Computed values

2H-stacked MoSe₂ (P63/mmc) in which osmium substitutes for 4.17% of the molybdenum atoms (impurity density 6.7×10²⁰ cm⁻³), bulk layered, fixed cell of the undoped crystal (r2SCAN+rVV10), periodic neutral dopants, C2v site, SOC excluded by r2SCAN on r2SCAN+rVV10 geometries (remark: not checked against measurements; another form is close in energy, and other methods may prefer it) -> ΔE_VBM (doped minus undoped, host cores aligned) -0.062 eV, remaining spectral weight at the top of the valence band 90 %, proportion of the VBM wavefunction residing on Os 4.9 %, dopant-induced CB edge shift (host-core reference) -0.056 eV, unfolded spectral weight of the conduction band minimum 79 %, Os-projected weight of the conduction-band edge 8.1 %
W-substituted R3m InGaZnO₄ (Zn-site fraction 4%, dopant density 4.9×10²⁰ cm⁻³), Ga and Zn in separate layers, periodic neutral dopants, undoped r2SCAN lattice, site symmetry 3m, no SOC by TASK on r2SCAN geometries (remark: not checked against measurements) -> ΔE_VBM (doped minus undoped, host cores aligned) -0.034 eV, remaining spectral weight at the top of the valence band 82 %, proportion of the VBM wavefunction residing on W 0.1 %, energy of the minority-spin valence band edge relative to the majority-spin edge 0.001 eV, dopant-induced CB edge shift (host-core reference) -0.074 eV, unfolded spectral weight of the conduction band minimum 99 %
bulk ZnO (P63mc) in which lead occupies 2.78% of the zinc positions (impurity density 1.2×10²¹ cm⁻³), periodically doped with neutral impurities, r2SCAN cell parameters from before doping, excluding SOC by TASK on r2SCAN geometries (remark: not checked against measurements) -> ΔE_VBM (doped minus undoped, host cores aligned) 0.020 eV, remaining spectral weight at the top of the valence band 93 %, proportion of the VBM wavefunction residing on Pb 0.1 %
AlSb (space group F-43m) doped with Si to 1.1×10²¹ cm⁻³ (6.25% substitution of Sb), periodic dopant array, charge state q = 0, cell fixed to the undoped r2SCAN+rVV10 lattice, no SOC by LAK on r2SCAN geometries (remark: not checked against measurements) -> ΔE_VBM (doped minus undoped, host cores aligned) 0.119 eV, remaining spectral weight at the top of the valence band 99 %, proportion of the VBM wavefunction residing on Si 3.8 %, dopant-induced CB edge shift (host-core reference) 0.078 eV, unfolded spectral weight of the conduction band minimum 99 %, Si-projected weight of the conduction-band edge 1.3 %